Simulation summary

AcZnSnH (No. 156) | r2SCAN | Zn–H nearest-neighbor distance 1.79 Å | Ac–H nearest-neighbor distance 2.64 Å | Zn–Sn nearest-neighbor distance 2.66 Å
La2NiGa (No. 11) | r2SCAN | La 5d PDOS at EF (states/eV/La atom) 0.79 | La 4f PDOS at EF (states/eV/La atom) 0.10 | Ni 3d PDOS at EF (states/eV/Ni atom) 0.40 | Ga 4s PDOS at EF (states/eV/Ga atom) 0.030 | Ga 4p PDOS at EF (states/eV/Ga atom) 0.77
CsFe(SO4)2 (No. 164) | r2SCAN+U | calculated density 3.22 g/cm³
Mg3V2O8 (No. 64) | r2SCAN | ratio of bulk to shear moduli (K/G) 1.71 | speed of sound (longitudinal) 7.82 km/s | S-wave velocity VS 4.48 km/s | Debye sound velocity vD 4.98 km/s | Debye temperature 667 K | κ_min 1.9 W m-1 K-1
Ti2Cu2GeSiAs2 (P-4m2) | r2SCAN | main component Vzz of the EFG tensor at Ti -0.26 ×10²¹ V/m² | EFG asymmetry parameter η at the Ti site 0.55 | magnitude of the Ti quadrupole coupling constant 1.53 MHz | frequency of the uppermost Ti NQR line 0.318 MHz | main component Vzz of the EFG tensor at Ge -9.28 ×10²¹ V/m² | EFG asymmetry parameter η at the Ge site 0.00
Ir2GeAs (No. 26) | r2SCAN | stiffness coefficient c11 299 GPa | stiffness coefficient c12 141 GPa | stiffness coefficient c13 123 GPa | stiffness coefficient c22 276 GPa | stiffness coefficient c23 133 GPa | stiffness coefficient c33 373 GPa
Mg2InSb2 (P-3m1) | r2SCAN+rVV10 | unscreened Drude ħω_p 3.65 eV | minimum unscreened ħω_p over polarizations 3.34 eV | energy of the lowest-lying plasmon 13.15 eV | interband absorption onset energy 0.57 eV | solar-weighted absorptance of an optically thick sample 53 % | visible light transmittance of a 10 nm film 23 %
CaY4Ag5 (No. 123) | r2SCAN | Ca 3d PDOS at EF (states/eV/Ca atom) 0.51 | Y 4d PDOS at EF (states/eV/Y atom) 0.85 | Ag 4d PDOS at EF (states/eV/Ag atom) 0.053